DFT results

* ScTlS2 (P63/mmc), (11-20) surface, 3.7 Å film: PBEsol theoretical lowest direct band-gap energy E$_{dir}$ 2.428 eV
* Si3GeSn2 (P3m1), Bi substituting for Sn (site 1 of 2), 12.5% Bi: LDA (remark: doubtful) electronic density of states near the Fermi level (within about 0.4 eV) 0.153 states/eV per atom